According to DFT (PBEsol), AlNSe2Zn2 (space group Cmc21) has a v$_t$ (polycrystal) of 2.851 km/s and a Debye temperature (elastic) of 364.2 K.
At the DFT (PBEsol) level, the Er-V compound ErV$_2$ (space group No. 191) shows a v$_t$ (polycrystal) of 1.917 km/s and a Debye temperature (elastic) of 249.5 K.